Simulation summary

We ran HSE12s+SOC on the (100) surface of Ti2Mo3Si4 (space group P21/c) (12.3 Å film) and found that its density of states within about 0.2 eV of the Fermi energy is 0.510 states/eV per atom.

When a (110) film of MgZr2Pt (about 12 Å thick, with Cd for the outermost Mg) is calculated with PBEsol, the density of states within about 0.2 eV of the Fermi energy is 0.699 states/eV per atom.

We ran LDA on a (100)-oriented surface of uranium dibismuthide (space group P4/nmm) (4.4-Å-thick slab) (remark: not the ground state) and found that its density of states within about 0.2 eV of the Fermi energy is 3.757 states/eV per atom, its electron spin polarization in an energy window around EF is 91.02 % and its max. atomic spin moment ms is 1.991 Bohr magnetons.

When the (11-20) surface of SrCaNiZn (space group R3m) (6.3 Å film) is calculated with PBEsol, the density of states within about 0.2 eV of the Fermi energy is 0.698 states/eV per atom.

We ran HSE06 on a (010)-oriented surface of Ta₂NiGe (space group P2₁/m) (3.6-Å-thick slab) and found that its density of states within about 0.2 eV of the Fermi energy is 0.465 states/eV per atom.

We ran PBEsol on a (100)-oriented surface of ScPd₇Ga₂ (space group I4/mmm) (4.0-Å-thick slab) (remark: doubtful) and found that its density of states within about 0.2 eV of the Fermi energy is 0.469 states/eV per atom.

When a thin (010)-oriented layer of La₃Bi₇ (thickness ≈ 13 Å, As substituted for the outermost Bi) is calculated with PBEsol, the density of states within about 0.2 eV of the Fermi energy is 0.531 states/eV per atom.

When a (001)-oriented surface of BaY₃Ru (space group Pmma) (13.3-Å-thick slab) is calculated with BLYP, the density of states within about 0.2 eV of the Fermi energy is 1.147 states/eV per atom.

We ran optB88-vdW on a (101)-oriented surface of NbMoN (space group P4/nmm) (11.4-Å-thick slab) and found that its density of states within about 0.2 eV of the Fermi energy is 0.525 states/eV per atom.

When a (110)-oriented surface of NbRh₄Al₅ (space group P4/mmm) (4.2-Å-thick slab) is calculated with PBEsol (remark: doubtful: the k-mesh, or the interpolation on it, may be too coarse), the density of states within about 0.2 eV of the Fermi energy is 0.528 states/eV per atom.

When a (112̄0)-oriented surface of Y₃PdAg₂ (space group P3̄m1) (5.0-Å-thick slab) is calculated with PBEsol (remark: doubtful), the density of states within about 0.2 eV of the Fermi energy is 1.044 states/eV per atom.

When a (110)-oriented surface of YAgCu (space group I4mm) (7.5-Å-thick slab) is calculated with PBEsol, the density of states within about 0.2 eV of the Fermi energy is 0.693 states/eV per atom.